formula, case, theory, remark, result
hydroxylated (101) face of α-cristobalite (SiO2) bearing 4.9 Q³ silanols per nm², "etch step (*O)2SiF2 + CH3F(g) → (*O)SiF3 + *OCH3 (CH3F breaking the Si-O back bond; once the site has reacted with 1 HF), cell area 1.63 nm²", transition-state theory on HSE06-D3(BJ)//r2SCAN+rVV10 with a CCSD(T) cluster correction, r2SCAN+rVV10 missed its lab check on barriers, "log10 reaction rate (s⁻¹ per free site, from gas, 1 Torr, 25 °C) -39.8; log10 reaction rate (s⁻¹ per free site, from gas, 1 Torr, 250 °C) -21.9; log10 reaction rate (s⁻¹ per free site, from gas, 1 Torr, 600 °C) -12.2; common logarithm of the rate coefficient in s⁻¹ for crossing the barrier from the adsorbed state at 25 °C -36.3; common logarithm of the rate coefficient in s⁻¹ for crossing the barrier from the adsorbed state at 250 °C -15.8; common logarithm of the rate coefficient in s⁻¹ for crossing the barrier from the adsorbed state at 600 °C -4.9"
hydrogen-passivated silicon (001) 2×1 surface having SB steps without rebonded edge atoms, "reaction Si2H6(g) + H* → Si2H5* + H2(g) (exchange with a surface group; the molecule's Si atom gives one of its own H atoms to the leaving group, and takes the surface's) at a surface Si atom at a step's edge, 4.73 nm² supercell", transition-state theory on ωB97M-V//r2SCAN+rVV10 with a CCSD(T) cluster correction, not checked against measurements, "base-10 logarithm of the per-site rate (s⁻¹, per free site) of barrier crossing from the gas at 1 Torr and 400 °C -10.5; base-10 logarithm of the per-site rate (s⁻¹, per free site) of barrier crossing from the gas at 1 Torr and 600 °C -7.1; base-10 logarithm of the per-site rate (s⁻¹, per free site) of barrier crossing from the gas at 1 Torr and 800 °C -4.9; base-10 logarithm of the per-site rate (s⁻¹, per free site) of barrier crossing from the gas at 1 Torr and 1000 °C -3.4; log10 of the rate coefficient in s⁻¹ for crossing the barrier out of the adsorbed state at 400 °C -3.0; log10 of the rate coefficient in s⁻¹ for crossing the barrier out of the adsorbed state at 600 °C 0.8"
"2×1-reconstructed Si(001), otherwise H-terminated", "reaction Ge2H6(g) → GeH3* + GeH3* (dissociative adsorption; GeH3 goes to the Si atom and GeH3 to the Ge atom) at the two atoms of one dimer (bare Si and bare Ge), 2.36 nm² supercell", transition-state theory on rev-vdW-DF2//r2SCAN+rVV10, r2SCAN+rVV10 missed its lab check on barriers; a lower path may exist, "base-10 logarithm of the per-site rate (s⁻¹, per free site) of barrier crossing from the gas at 1 Torr and 400 °C 0.1; base-10 logarithm of the per-site rate (s⁻¹, per free site) of barrier crossing from the gas at 1 Torr and 600 °C 0.5; base-10 logarithm of the per-site rate (s⁻¹, per free site) of barrier crossing from the gas at 1 Torr and 800 °C 0.9; base-10 logarithm of the per-site rate (s⁻¹, per free site) of barrier crossing from the gas at 1 Torr and 1000 °C 1.1; log10 of the rate coefficient in s⁻¹ for crossing the barrier out of the adsorbed state at 400 °C 7.8; log10 of the rate coefficient in s⁻¹ for crossing the barrier out of the adsorbed state at 600 °C 8.9"
adsorbate-free Ge(001)-(2×1), "reaction C2H4(g) → C2H4* (addition to dangling bonds; one C atom bonds to each site) at the two atoms of one dimer (bare Ge and bare Ge), 2.56 nm² supercell", transition-state theory on HSE06-D3(BJ)//r2SCAN+rVV10, r2SCAN+rVV10 missed its lab check on barriers, "base-10 logarithm of the per-site rate (s⁻¹, per free site) of barrier crossing from the gas at 1 Torr and 300 °C 4.2; base-10 logarithm of the per-site rate (s⁻¹, per free site) of barrier crossing from the gas at 1 Torr and 400 °C 3.9; base-10 logarithm of the per-site rate (s⁻¹, per free site) of barrier crossing from the gas at 1 Torr and 500 °C 3.6; log10 of the rate coefficient in s⁻¹ for crossing the barrier out of the adsorbed state at 300 °C 9.1; log10 of the rate coefficient in s⁻¹ for crossing the barrier out of the adsorbed state at 400 °C 9.6; log10 of the rate coefficient in s⁻¹ for crossing the barrier out of the adsorbed state at 500 °C 9.9"